Calculations on a neutral Vac_Al center (site 1 of 3) in ordered In0.5Al1.5O3 (R3, #146) (40-atom cell, from the pure elements) with rVV10 (remark: doubtful: it includes the strain energy of another functional's geometry) yield a formation enthalpy of 11.31 eV.
Calculations on a neutral H_i center in HfSnGe2O8 (I-4, #82) (24-atom cell, from the pure elements) with PBEsol (remark: doubtful: it includes the strain energy of another functional's geometry) yield a formation enthalpy of 1.10 eV.
With PBEsol, we obtain for a neutral Vac_Sb center in AlSb (54-atom cell, Sb-rich) (remark: doubtful) a formation enthalpy of 3.38 eV.
With MACE-MPA-0 (machine-learned potential), we obtain for a neutral Vac_Cd center in wurtzite CdTe (P63mc, #186) (36-atom cell, Te-rich) a formation enthalpy of 0.42 eV.
With PET-OMat-S (machine-learned potential), we obtain for a neutral Te_i center in MnBi2Se2Te2 (P1, #1) (28-atom cell, from the pure elements) (remark: doubtful: it includes the strain energy of another functional's geometry) a formation enthalpy of 1.77 eV.
With PBEsol, we obtain for a neutral Ag interstitial in rock-salt AgBr (Fm-3m) (32-atom cell, Ag-rich) a formation enthalpy of 1.67 eV.
Calculations on a neutral Vac_Se center (site 1 of 2) in W2MoS4Se2 (P3m1, #156) (36-atom cell, from the pure elements) with r2SCAN+rVV10 (remark: doubtful: it includes the strain energy of another functional's geometry) yield a formation enthalpy of 2.71 eV.
Calculations on a neutral Li_i center in CuZnS2 (P3m1, #156) (under +2% of biaxial strain in the (0001) plane, 36-atom cell, from the pure elements) with PBEsol yield a formation enthalpy of -2.15 eV.
With PET-OMat-S (machine-learned potential), we obtain for a neutral Sc_Ga center in ordered Sc0.5Ga0.5N (R-3m, #166) (28-atom cell, from the pure elements) a formation enthalpy of -3.71 eV.
Calculations on a neutral Vac_Pt center (site 2 of 3) in Pt3TeSe5 (P3m1, #156) (36-atom cell, from the pure elements) with LDA (remark: doubtful: it includes the strain energy of another functional's geometry) yield a formation enthalpy of 2.42 eV.
With PBE, we obtain for a neutral O_i center in LaYH6O6 (P-6, #174) (28-atom cell, from the pure elements) (remark: doubtful: it includes the strain energy of another functional's geometry) a formation enthalpy of 0.47 eV.
With r2SCAN, we obtain for a neutral Vac_Hf center in rocksalt HfN (32-atom cell, N-rich) (remark: doubtful: it includes the strain energy of another functional's geometry) a formation enthalpy of -2.11 eV.